DFT results

Ni$_{9}$Mn$_{2}$Mg [P4/mmm] by DFT-r2SCAN => μ_Mg -0.04 μ_B, μ_Mn 3.51 μ_B
AlFe$_{2}$Y [Pmma] by DFT-r2SCAN => μ_Y -0.17 μ_B, μ_Al -0.08 μ_B